DFT results

tetragonal (P42/nmc) ZrO₂ co-doped with 6.25 at.% Gd and 6.25 at.% Nb (cation basis), stress-free, one quasi-random Zr28Gd2Nb2O64 cell by r²SCAN (remark: not checked against measurements) → average high-frequency dielectric constant ε_∞ 5.09
Ti-substituted Hf₀.₅Zr₀.₅O₂ (monoclinic, P21/c) with a Ti cation fraction of 37.5%, stress-free, one quasi-random Ti12Hf10Zr10O64 cell by r2SCAN+rVV10 (remark: not checked against measurements) → average high-frequency dielectric constant ε_∞ 5.43
tetragonal (P42/nmc) ZrO₂ co-doped with 6.25 at.% Sc and 6.25 at.% V (cation basis), stress-free, one quasi-random Zr28Sc2V2O64 cell by r2SCAN+rVV10 (remark: not checked against measurements; the cell is held, and may deform if free) → average high-frequency dielectric constant ε_∞ 5.16
(Ba, Ta) co-doped monoclinic ZrO₂ (P21/c) with 3.12% Ba and 6.25% Ta on the cation sites, stress-free, one quasi-random Zr29Ta2BaO64 cell by r2SCAN+rVV10 (remark: not checked against measurements) → average high-frequency dielectric constant ε_∞ 4.95
polar orthorhombic (Pca21) HfO2 with Al on 6.25% of the cation sites and V on 6.25% of the cation sites, stress-free, one quasi-random Hf28Al2V2O64 cell by LDA (remark: not checked against measurements) → average high-frequency dielectric constant ε_∞ 5.44
P21/c Hf₀.₅Zr₀.₅O₂ with 18.8% of the cations replaced by Sc, charge-balanced by O vacancies at 4.69% site concentration, stress-free, one quasi-random Hf13Zr13Sc6O61 cell by GGA-PBEsol (remark: not checked against measurements) → average high-frequency dielectric constant ε_∞ 4.98
tetragonal P42/nmc HfO₂ with Sm substituting 12.5% of the cation sites and charge-compensating vacancies on 3.12% of the O sites, stress-free, one quasi-random Hf28Sm4O62 cell by HSE (remark: not checked against measurements; the tetragonal cell is distorted, and is tetragonal only on average; nearer to cubic than to tetragonal) → average high-frequency dielectric constant ε_∞ 4.38
monoclinic (P21/c) HfO2 with Ti on 3.12% of the cation sites, stress-free, one quasi-random Hf31TiO64 cell by HSE (remark: not checked against measurements) → average high-frequency dielectric constant ε_∞ 4.31